BaSrCaTcO6 (I-4) | HSE12s+SOC | electronic density of states near the Fermi level (within about 0.4 eV): 0.263 states/eV per atom
Nb2Pd (P4/nmm, tetragonal), Cu_Pd, site fraction 1/8 | r2SCAN | unit cell dimension a: 3.299 angstrom | cell length c: 9.306 angstrom | mean dopant-site bond length (CN = 14): 2.925 angstrom | relative change in volume per atom: -0.704 %
γ-Ti3O5 (C2/c, monoclinic) | HSE06 (remark: doubtful: the cell isn't fully relaxed) | electronic density of states near the Fermi level (within about 0.4 eV): 0.111 states/eV per atom
InGa2Te2Se (Cm), sheet, 1 layer | optB88-vdW (remark: doubtful: it includes the strain energy of another functional's geometry) | formation energy: -0.32 eV per atom
Fr2CdTe2 (Ibam, orthorhombic), In_Cd, site fraction 1/6 | r2SCAN+D3(BJ) | M_tot per cell: 1 μB | maximum local spin moment: 0.203 μB
BeZn3S2Se2 (R3m, rhombohedral) | PBEsol | direction-averaged hole mass mh (harmonic mean): 0.362 mₑ | isotropic shear modulus μ (Hill approximation): 35.60 GPa | Young's modulus (Voigt–Reuss–Hill average): 92.16 GPa | C11: 128.0 GPa | C12: 49.69 GPa
Pb3SeTe2 (010) (Pmmn, orthorhombic), 9.5 Å slab | LDA (remark: doubtful: it includes the strain energy of another functional's geometry) | surface energy σ: 0.29 J/m²
FePtCu2 (100) (I-4m2, tetragonal), 3.7 Å slab | r2SCAN | magnetic moment: 0.95 μ_B/atom
CsTiTe2 (001) (C2/c, monoclinic), 8.8 Å slab | r2SCAN | surface energy σ: 0.49 J/m²
TiFe2Co5 (I4/mmm), neutral Fe-on-Ti antisite, 32-atom cell | PBEsol (remark: doubtful) | electronic density of states near the Fermi level (within about 0.4 eV): 1.047 states/eV per atom | spin polarization around the Fermi energy: -59.96 % | M_tot per cell: 49.89 μB | maximum local spin moment: 2.760 μB
La4Pt2Pd6Al7Ni (C2, monoclinic), small pair separation | r2SCAN | electronic density of states near the Fermi level (within about 0.4 eV): 0.660 states/eV per atom | pair interaction energy (negative = attractive): -0.064 eV
In3Sn5 (Pmmm, orthorhombic), V_In× (next to 2 In and 10 Sn), supercell of 32 atoms, under indium-rich conditions | HSE06 (remark: doubtful: it includes the strain energy of another functional's geometry) | formation energy: 0.32 eV
Cs2GeI4 (I4/mmm, tetragonal), V_I× (next to 2 Ge), 35-atom supercell, elemental reference states | r2SCAN | formation energy: 2.25 eV
Sc3RhNi2Ge3 (Amm2, orthorhombic) | PET-OMat-S (machine-learned potential) | V/N: 16.0 A^3/atom
CsSrSbBr6 (P312, trigonal), Sb_Br×, 27-atom supercell, elemental reference states | vdW-DF-cx (remark: doubtful: it includes the strain energy of another functional's geometry) | formation energy: 3.87 eV
CrMo3C2N2 (P3m1), (11-20) surface, 7.0 Å film | r2SCAN (remark: doubtful) | average nearest-neighbor distance: 2.034 angstrom | slab thickness between the outermost nuclei: 5.654 angstrom | minimum distance between any two atoms: 1.912 angstrom
MgRuIrGe (F-43m), (110) surface, 4.3 Å film | MS1 | workfunction: 4.25 eV
Zr3IrRhAuZn3 (P3), Fe substituting for Ir, 1 in 6 | PET-OMat-S (machine-learned potential) | ΔE_sub: 1.55 eV
TaMo2Si6 (001) (C2/m, monoclinic), 9.0 Å slab | PBEsol | surface energy σ: 2.67 J/m²
PdAl5 (I4/mcm), Sn substituting for Al (9-fold site), 1 in 40 | r2SCAN | electronic density of states near the Fermi level (within about 0.4 eV): 0.241 states/eV per atom
RbVCl6 (C2/m, monoclinic) | HSE06 (remark: doubtful) | electron effective mass m*: 2.17 mₑ
Zr4RuPd (P4/mmm, tetragonal), V_Zr× (13-fold site), 24-atom supercell, elemental reference states | optB88-vdW (remark: doubtful: it includes the strain energy of another functional's geometry) | formation energy: 3.49 eV
CdZnSi2As4 (I-4, tetragonal) | HSE06 | formation energy: -0.24 eV per atom
LaYAgCu (P4mm, tetragonal) | PBEsol | electronic density of states near the Fermi level (within about 0.4 eV): 0.911 states/eV per atom
TaMo3S4Se4, P_S (site 2 of 4) in a sheet, site fraction 1/12 | r2SCAN+SOC (remark: doubtful) | workfunction: 5.57 eV
YNi2Al2 (I4/mmm), (100) surface, 5.9 Å film | HSE12s+SOC | electronic density of states near the Fermi level (within about 0.2 eV): 0.474 states/eV per atom
Na4La2TcReN8 (C2) | rVV10 (remark: doubtful: it includes the strain energy of another functional's geometry) | mixing enthalpy with respect to I-4 Na2LaReN4 and I-4 Na2LaTcN4: 0.027 meV per atom
Pd7BiAs2 (Fmmm, orthorhombic), Ag_Pd (4-fold site), site fraction 1/21 | BEEF-vdW (remark: doubtful: the cells may differ in a second way, such as a distortion that only some of them made, so their differences needn't come from the stated change) | electronic density of states near the Fermi level (within about 0.4 eV): 0.513 states/eV per atom
Pt7Cu5 (010) (C2/m, monoclinic), 12.1 Å slab | r2SCAN | workfunction: 4.99 eV
HfPdBi (P-62m, hexagonal) | N12 | V/N: 20.4 A^3/atom
Sr3Au2SnPb3 (Cm, monoclinic) | SOGGA | formation energy: -0.52 eV per atom
LaYPS (R3m, rhombohedral) | MACE-MPA-0 (machine-learned potential) | isotropic shear modulus μ (Hill approximation): 47.69 GPa | Young's modulus (Voigt–Reuss–Hill average): 119.3 GPa | C11: 142.6 GPa | C12: 42.35 GPa | C13: 56.80 GPa | C33: 120.6 GPa